When ordered Sc₀.₅In₀.₅N (101̄0) (#166) (slab thickness = 3.8 Å) is calculated with GGA-PBEsol, the ionization potential is 4.44 eV. We ran r²SCAN on ordered AlSb₀.₇₅As₀.₂₅ (#215) and found that its computed bandgap energy is 1.16 eV.